Relaxed structures from a DFT study of PtSi (Pnma); MnP-type structure, axes b < a < c, in tension along [100]

They can include metastable forms, forms that only their symmetry keeps from distorting, and reference structures, such as a clean host or a free molecule. Many lattices were held, and may come from another functional.

The crystal (PtSi), relaxed in r2SCAN with its tensile strain held at 1% and its other strains free:
{"group": "Pnma", "cell": {"a": 5.668, "b": 3.596, "c": 5.939}, "sites": [["Pt", "4c", 0.0077, 0.25, 0.8058], ["Si", "4c", 0.178, 0.75, 0.5817]]}

The crystal (PtSi), relaxed in r2SCAN with its tensile strain held at 2.5% and its other strains free:
{"group": "Pnma", "cell": {"a": 5.752, "b": 3.576, "c": 5.92}, "sites": [["Pt", "4c", 0.0096, 0.75, 0.8055], ["Si", "4c", 0.1777, 0.25, 0.5803]]}

The crystal (PtSi), relaxed in r2SCAN with its tensile strain held at 5% and its other strains free:
{"group": "Pnma", "cell": {"a": 5.893, "b": 3.536, "c": 5.897}, "sites": [["Pt", "4c", 0.0138, 0.25, 0.805], ["Si", "4c", 0.177, 0.75, 0.5777]]}

The crystal (PtSi), relaxed in r2SCAN with its tensile strain held at 7.5% and its other strains free:
{"group": "Pnma", "cell": {"a": 6.033, "b": 3.499, "c": 5.877}, "sites": [["Pt", "4c", 0.0185, 0.75, 0.8045], ["Si", "4c", 0.176, 0.25, 0.5748]]}

The crystal (PtSi), relaxed in r2SCAN with its tensile strain held at 10% and its other strains free:
{"group": "Pnma", "cell": {"a": 6.173, "b": 3.465, "c": 5.861}, "sites": [["Pt", "4c", 0.0241, 0.25, 0.8039], ["Si", "4c", 0.1748, 0.75, 0.5715]]}

The crystal (PtSi), relaxed in r2SCAN with its tensile strain held at 15% and its other strains free:
{"group": "Pnma", "cell": {"a": 6.454, "b": 3.41, "c": 5.84}, "sites": [["Pt", "4c", 0.0393, 0.75, 0.804], ["Si", "4c", 0.1684, 0.25, 0.562]]}

The crystal (PtSi), relaxed in r2SCAN with its tensile strain held at 13.75% and its other strains free:
{"group": "Pnma", "cell": {"a": 6.384, "b": 3.421, "c": 5.848}, "sites": [["Pt", "4c", 0.0357, 0.75, 0.8038], ["Si", "4c", 0.1701, 0.25, 0.5645]]}

The crystal (PtSi), relaxed in r2SCAN with its tensile strain held at 11.46% and its other strains free:
{"group": "Pnma", "cell": {"a": 6.255, "b": 3.447, "c": 5.856}, "sites": [["Pt", "4c", 0.0283, 0.75, 0.8038], ["Si", "4c", 0.1732, 0.25, 0.569]]}

The crystal (PtSi), relaxed in r2SCAN with its tensile strain held at 12.5% and its other strains free:
{"group": "Pnma", "cell": {"a": 6.314, "b": 3.435, "c": 5.851}, "sites": [["Pt", "4c", 0.0314, 0.75, 0.8038], ["Si", "4c", 0.1719, 0.25, 0.5671]]}

The crystal (PtSi), relaxed in PBEsol with its tensile strain held at 1% and its other strains free:
{"group": "Pnma", "cell": {"a": 5.635, "b": 3.592, "c": 5.911}, "sites": [["Pt", "4c", 0.0029, 0.75, 0.6925], ["Si", "4c", 0.1783, 0.25, 0.9164]]}

The crystal (PtSi), relaxed in PBEsol with its tensile strain held at 2.5% and its other strains free:
{"group": "Pnma", "cell": {"a": 5.718, "b": 3.567, "c": 5.895}, "sites": [["Pt", "4c", 0.0039, 0.75, 0.6929], ["Si", "4c", 0.1785, 0.25, 0.9179]]}

The crystal (PtSi), relaxed in PBEsol with its tensile strain held at 5% and its other strains free:
{"group": "Pnma", "cell": {"a": 5.858, "b": 3.521, "c": 5.875}, "sites": [["Pt", "4c", 0.0061, 0.75, 0.8064], ["Si", "4c", 0.1788, 0.25, 0.5794]]}

The crystal (PtSi), relaxed in PBEsol with its tensile strain held at 7.5% and its other strains free:
{"group": "Pnma", "cell": {"a": 5.997, "b": 3.469, "c": 5.864}, "sites": [["Pt", "4c", 0.009, 0.75, 0.8055], ["Si", "4c", 0.1792, 0.25, 0.5763]]}

The crystal (PtSi), relaxed in PBEsol with its tensile strain held at 10% and its other strains free:
{"group": "Pnma", "cell": {"a": 6.137, "b": 3.415, "c": 5.86}, "sites": [["Pt", "4c", 0.012, 0.75, 0.8042], ["Si", "4c", 0.1796, 0.25, 0.5729]]}

The crystal (PtSi), relaxed in PBEsol with its tensile strain held at 12.5% and its other strains free:
{"group": "Pnma", "cell": {"a": 6.276, "b": 3.357, "c": 5.865}, "sites": [["Pt", "4c", 0.0153, 0.75, 0.8029], ["Si", "4c", 0.1797, 0.25, 0.5689]]}

The crystal (PtSi), relaxed in PBEsol with its tensile strain held at 15% and its other strains free:
{"group": "Pnma", "cell": {"a": 6.416, "b": 3.296, "c": 5.879}, "sites": [["Pt", "4c", 0.0194, 0.75, 0.1982], ["Si", "4c", 0.1791, 0.25, 0.4363]]}

The crystal (PtSi), relaxed in PBEsol with its tensile strain held at 13.75% and its other strains free:
{"group": "Pnma", "cell": {"a": 6.346, "b": 3.327, "c": 5.871}, "sites": [["Pt", "4c", 0.0174, 0.75, 0.8024], ["Si", "4c", 0.1794, 0.25, 0.5663]]}

The crystal (PtSi), relaxed in PBEsol with its tensile strain held at 20% and its other strains free:
{"group": "Pnma", "cell": {"a": 6.695, "b": 3.255, "c": 5.855}, "sites": [["Pt", "4c", 0.0373, 0.75, 0.6972], ["Si", "4c", 0.1717, 0.25, 0.948]]}

The crystal (PtSi), relaxed in PBEsol with its tensile strain held at 18.75% and its other strains free:
{"group": "Pnma", "cell": {"a": 6.625, "b": 3.27, "c": 5.855}, "sites": [["Pt", "4c", 0.033, 0.75, 0.8025], ["Si", "4c", 0.1736, 0.25, 0.5554]]}

The crystal (PtSi), relaxed in PBEsol with its tensile strain held at 17.5% and its other strains free:
{"group": "Pnma", "cell": {"a": 6.555, "b": 3.276, "c": 5.865}, "sites": [["Pt", "4c", 0.0284, 0.75, 0.802], ["Si", "4c", 0.1758, 0.25, 0.5583]]}

The crystal (PtSi), relaxed in RPBE with its tensile strain held at 1% and its other strains free:
{"group": "Pnma", "cell": {"a": 5.743, "b": 3.63, "c": 6.01}, "sites": [["Pt", "4c", 0.0076, 0.75, 0.8054], ["Si", "4c", 0.1786, 0.25, 0.5817]]}

The crystal (PtSi), relaxed in RPBE with its tensile strain held at 2.5% and its other strains free:
{"group": "Pnma", "cell": {"a": 5.828, "b": 3.607, "c": 5.993}, "sites": [["Pt", "4c", 0.0094, 0.75, 0.805], ["Si", "4c", 0.1783, 0.25, 0.5802]]}

The crystal (PtSi), relaxed in RPBE with its tensile strain held at 5% and its other strains free:
{"group": "Pnma", "cell": {"a": 5.971, "b": 3.564, "c": 5.973}, "sites": [["Pt", "4c", 0.0134, 0.75, 0.8043], ["Si", "4c", 0.1779, 0.25, 0.5774]]}

The crystal (PtSi), relaxed in RPBE with its tensile strain held at 7.5% and its other strains free:
{"group": "Pnma", "cell": {"a": 6.113, "b": 3.521, "c": 5.958}, "sites": [["Pt", "4c", 0.0179, 0.75, 0.8036], ["Si", "4c", 0.1771, 0.25, 0.5742]]}

The crystal (PtSi), relaxed in RPBE with its tensile strain held at 10% and its other strains free:
{"group": "Pnma", "cell": {"a": 6.255, "b": 3.48, "c": 5.95}, "sites": [["Pt", "4c", 0.0232, 0.75, 0.8029], ["Si", "4c", 0.1761, 0.25, 0.5705]]}

The crystal (PtSi), relaxed in RPBE with its tensile strain held at 15% and its other strains free:
{"group": "Pnma", "cell": {"a": 6.539, "b": 3.415, "c": 5.935}, "sites": [["Pt", "4c", 0.0371, 0.75, 0.8023], ["Si", "4c", 0.1707, 0.25, 0.5605]]}

The crystal (PtSi), relaxed in RPBE with its tensile strain held at 12.5% and its other strains free:
{"group": "Pnma", "cell": {"a": 6.397, "b": 3.444, "c": 5.943}, "sites": [["Pt", "4c", 0.03, 0.75, 0.8025], ["Si", "4c", 0.1738, 0.25, 0.5659]]}

The crystal (PtSi), relaxed in RPBE with its tensile strain held at 17.5% and its other strains free:
{"group": "Pnma", "cell": {"a": 6.681, "b": 3.406, "c": 5.904}, "sites": [["Pt", "4c", 0.0443, 0.75, 0.803], ["Si", "4c", 0.167, 0.25, 0.5559]]}
